Computed values

crystal, symmetry, system, expt., functional, result
La4S2TeSeH4, C2/m, +1.6% biaxial strain in the (001) plane, -, DFT-r2SCAN, unit cell dimension a 17.89 Å; unit-cell edge length b 4.187 Å; c-axis length 7.118 Å; density ρ 5.677 g/cm^3; average nearest-neighbour interatomic distance 2.618 Å; d_min(La–first shell) 2.349 Å
Cs₂SrMgBi₂, P-4m2, -, -, DFT-HSE06, unit cell dimension a 5.396 Å; c-axis length 9.156 Å; density ρ 4.956 g/cm^3; average nearest-neighbour interatomic distance 3.523 Å
Ga₅NP₃As, R3m, -, -, DFT-r2SCAN, unit cell dimension a 3.769 Å; c-axis length 46.11 Å; density ρ 4.658 g/cm^3; average nearest-neighbour interatomic distance 2.246 Å
chalcopyrite CuGaS₂, -, (001)-plane biaxial strain: +0.75%, "unstrained CuGaS2 (chalcopyrite, I-42d): density 4.35 g/cm³; unstrained CuGaS2 (tetragonal, I-42d): a = 5.36, c = 10.49 Å", DFT-HSE06, unit cell dimension a 5.406 Å; c-axis length 10.44 Å; density ρ 4.296 g/cm^3; average nearest-neighbour interatomic distance 2.305 Å; d_min(S–first shell) 2.296 Å; distance from sulfur to the furthest atom in its first coordination sphere 2.334 Å
BiSF, P6₃mc, -, -, DFT-r2SCAN, unit cell dimension a 4.043 Å; c-axis length 9.227 Å; density ρ 6.613 g/cm^3; average nearest-neighbour interatomic distance 2.557 Å
AuPSe2, Pm, -, -, r2SCAN+D3(BJ), unit cell dimension a 5.437 Å; unit-cell edge length b 3.431 Å; c-axis length 5.684 Å; density ρ 6.517 g/cm^3; average nearest-neighbour interatomic distance 2.228 Å; mean nearest-neighbor distance dNN(Se) 2.242 Å
Cu₃AsSe₄, P-43m, -, Cu3AsSe4 (I-42m): density 5.61 g/cm³, DFT-r2SCAN, unit cell dimension a 5.557 Å; density ρ 5.626 g/cm^3; average nearest-neighbour interatomic distance 2.394 Å; d_min(Se–first shell) 2.381 Å; distance from selenium to the furthest atom in its first coordination sphere 2.484 Å
ordered Ga₀.₂₅Al₀.₇₅As₀.₇₅Sb₀.₂₅, Cm, -, -, DFT-r2SCAN, unit cell dimension a 13.59 Å; unit-cell edge length b 4.098 Å; c-axis length 7.100 Å; density ρ 4.241 g/cm^3; average nearest-neighbour interatomic distance 2.478 Å; angle β between the conventional lattice vectors a and c 100.1 °